{"formula": "DyICl2", "sg": "Cmcm", "xc": "r2SCAN+rVV10", "ΔHf [eV per atom]": -2.31}
{"formula": "monoclinic SbAs3Te6", "sg": "Cm, no. 8", "xc": "r2SCAN+rVV10", "ΔHf [eV per atom]": -0.03}
{"formula": "TiLuO3 perovskite", "xc": "Boltzmann equation in r2SCAN+U", "remark": "without scattering by spins", "ratio of κph along the most conductive direction to that along the least conductive (300 K, Boltzmann equation, r²SCAN+U)": 1.23, "minimum over directions of the lattice thermal conductivity κl at 300 K from Boltzmann transport using r2SCAN with a Hubbard U correction [W/m·K]": 4.06, "orientation-averaged phonon thermal conductivity at T = 300 K from r²SCAN+U Boltzmann transport calculations [W/m·K]": 4.48, "average κ_lat (r2SCAN+U, 300 K, grain size 50 nm) [W/m·K]": 2.8}
{"formula": "Na2CdSnS4", "sg": "I-4", "case": "(100) surface", "xc": "r2SCAN+rVV10", "valence band maximum below the vacuum level [eV]": 6.30}
{"formula": "orthorhombic In2Ca3O6", "sg": "Pmc21, no. 26", "xc": "r²SCAN", "static εr": 15.3}
{"formula": "GdScO3", "sg": "Pnma", "xc": "r2SCAN+rVV10", "density [g/cm3]": 6.70, "E_compound − E_competing phases [meV atom⁻¹]": -20, "E_coh per atom [eV per atom]": 7.28, "measured": "density = 6.638 g/cm³ (perovskite, from unit-cell volume)"}
{"formula": "hexagonal Sn3BaO4", "sg": "P-62c, no. 190", "xc": "r2SCANh", "remark": "without LO-TO splitting", "maximum zone-center phonon frequency (no LO-TO splitting) [cm^-1]": 643}
{"formula": "orthorhombic VGa2O4", "sg": "Imma, no. 74", "xc": "r²SCAN", "mean atomic volume [Å³/atom]": 10.4}
{"formula": "tetragonal CdAg2SiSe4", "sg": "I-42m, no. 121", "xc": "r2SCANh, of the electrons alone, at long wavelengths", "linear birefringence": 0.019, "refraction index": 2.558}
{"formula": "monoclinic RhSbAs", "sg": "P21/c, no. 14", "xc": "r²SCAN", "lattice thermal conductivity along the most conductive direction at 300 K (BTE, r2SCAN) [W/m·K]": 21.82, "κL(isotopically pure)/κL(natural) − 1 (r2SCAN, 300 K) [%]": 0.91}
{"formula": "tetragonal CoZr2", "sg": "I4/mcm, no. 140", "case": "(312) slab", "xc": "r²SCAN", "electron work function [eV]": 3.77}
{"formula": "orthorhombic GaLa2P", "sg": "Cmcm, no. 63", "case": "(101) slab", "xc": "r²SCAN", "E_surf [J/m^2]": 0.78}
{"formula": "tetragonal ordered Mg0.5Zn0.5S", "sg": "I-42d, no. 122", "xc": "HSE", "mean atomic volume [Å³/atom]": 21.4}
{"formula": "Mn6Co5Ga", "sg": "Cmmm", "xc": "r²SCAN", "density [g/cm3]": 7.82, "E_compound − E_competing phases [meV atom⁻¹]": 26, "E_coh per atom [eV per atom]": 4.01, "N(EF) [per eV per atom]": 0.39}
{"formula": "tetragonal Ni6MnAs", "sg": "P4/mmm, no. 123", "xc": "r²SCAN", "elastic shear modulus [GPa]": 88, "modulus of elasticity [GPa]": 228}
{"formula": "rhombohedral Bi2Cs5", "sg": "R-3m, no. 166", "case": "(10-14) slab", "xc": "r²SCAN", "E_surf [J/m^2]": 0.19}
{"formula": "tetragonal ZrOTe", "sg": "P4/nmm, no. 129", "xc": "r2SCAN+rVV10", "calculated smallest direct band-gap energy Eg,dir [eV]": 1.12}
{"formula": "MgAl2GeN4", "sg": "Pmn21", "case": "temperature: 300, mass of: Ge, mass: 28.1", "xc": "Boltzmann equation in r2SCAN, with Ge's mass set to 28.1", "orientation-averaged phonon thermal conductivity at 300 K from the Boltzmann transport equation using r²SCAN and a modified mass for one element [W/m·K]": 118.96, "largest eigenvalue of κ_lat (r2SCAN, phonon BTE, T = 300 K, one element's mass altered) [W/m·K]": 124.00, "lattice thermal conductivity along the least conductive direction at 300 K (BTE, r2SCAN, one element's atomic mass modified) [W/m·K]": 114.87, "r2SCAN-BTE phonon thermal conductivity anisotropy factor (highest/lowest direction) at 300 K after changing the atomic mass of one element": 1.08, "orientationally averaged lattice thermal conductivity κl at 300 K with monoisotopic elements and mass substitution on one species (Peierls–Boltzmann equation, r2SCAN) [W/m·K]": 126.17, "mean relative phonon linewidth at 300 K (BTE, r2SCAN, one element's mass changed) [%]": 0.27}
{"formula": "monoclinic Sc2GeTe4", "sg": "C2/m, no. 12", "case": "temperature: 300", "xc": "Boltzmann equation in the hybrid HSE06", "HSE06-BTE ⟨κl⟩ at 300 K [W/m·K]": 1.13, "HSE06 lattice thermal conductivity along the least conductive direction at 300 K [W/m·K]": 0.82, "ratio of the largest to the smallest principal lattice thermal conductivity at 300 K calculated with the HSE06 hybrid functional": 1.85, "mean phonon Γ/ω (HSE06, 300 K) [%]": 6.0, "proportion of lattice thermal conductivity due to interband phonon tunnelling at 300 K (Boltzmann transport, HSE06) [%]": 17.47}
{"formula": "tetragonal AlCd2AgS4", "sg": "I-42m, no. 121", "xc": "r²SCAN", "ΔHf [eV per atom]": -0.87}
{"formula": "tetragonal ordered PtCd0.5Zn0.5", "sg": "P4/mmm, no. 123", "xc": "isotropic Eliashberg theory in r2SCAN", "isotropic Eliashberg Tc [K]": 0.0}
{"formula": "monoclinic ordered SnSe0.5S0.5", "sg": "P21/c, no. 14", "case": "temperature: 600, bands: hse06, carriers: holes, doping: 19", "xc": "perturbation theory (r2SCAN)", "optical dielectric constant (AMSET input)": 13.7}
{"formula": "Mn5SiC", "sg": "Cmcm", "xc": "r²SCAN", "ΔHf [eV per atom]": -0.18}
{"formula": "monoclinic MoLuO4", "sg": "P2/c, no. 13", "xc": "HSE06, on the structure from r2SCAN, of the electrons alone, at long wavelengths", "refraction index": 2.194, "linear birefringence": 0.077}